{"formula": "Pt4SSe6Te", "sg": "P1", "case": "antimony on the sulfur site, 1 in 4", "xc": "r²SCAN+rVV10", "substitution energy [eV]": 0.29}
{"formula": "BSe", "case": "neutral Se vacancy in a sheet, 36-atom cell", "xc": "hybrid DFT (HSE06)", "electron affinity [eV]": 3.73}